Calculated properties

With PBEsol with a finer k-mesh on r2SCAN+rVV10 geometries, we obtain for polar o-phase (Pca21) Hf0.5Zr0.5O2(001) with RuAl(110) top and bottom contacts shorted together (8 cation planes thick, ordered alloy, CsCl-type RuAl strained to fit the film, abrupt single-domain model, polarization counted from cubic fluorite, with 1 O added for each outermost cation at its top interface, at the bottom electrode) (remark: the same calculation in r2SCAN+rVV10 missed its lab check; an electrode reconstructed; includes any change in the interface's bonding) a Φn(P away from electrode) − Φn(P toward electrode) of -0.12 eV.